Within PBEsol, the (110) surface of antifluorite Na2S [Fm-3m] (9.3 Å film) is found to have a calculated bandgap of 2.26 eV.

Within PET-OMAD-S+D3(BJ) (machine-learned potential), a sheet of 3R-MoSSe [R3m] (4 layers) is found to have a cleavage energy Ecl of 0.95 J m-2.

Within PBE, an Ag_{Si} center in GeSi2O6 [#5] (1 out of 8) (remark: doubtful) is found to have a ΔE_sub of 11.62 eV.

A Cu_{Mg} center in pyrite-type magnesium difluoride (25% Cu-doped) was studied in HSE06, where its calculated energy of the lowest unoccupied state relative to the highest occupied state equals 4.809 eV, its total spin moment ms of the cell equals 1 μB and its largest atomic spin magnetic moment equals 0.844 μB.

Within HSE06@PBE, the (110) surface of zinc-blende CdTe [F-43m] (9.1 Å film) is found to have an EA of 3.42 eV. Measurements on CdTe (zinc blende, F-43m) find an electron affinity of 4.28 eV (300 K).

niobium(III) nitride (NbN) [#189] was studied in PBE (remark: doubtful), where its average DOS within approximately ±0.4 eV of the Fermi level equals 0.146 states/eV per atom.

Within PBEsol, rock salt calcium monotelluride is found to have an a-axis lattice constant of 6.299 Å, a crystallographic density Dx of 4.456 g/cc, a nearest-neighbor distance averaged over all atoms of 3.150 Å and a mean nearest-neighbour (NN) distance of tellurium for a coordination number of 6 of 3.150 Å. In experiments on CaTe (Fm-3m), a = 6.356 Å (NaCl type, 298 K) and the density is 4.33 g/cm³ (B1).

Within PBE, a neutral Y vacancy in YTaO4 [P21] (24-atom cell, from the pure elements) is found to have an E_form of 12.19 eV.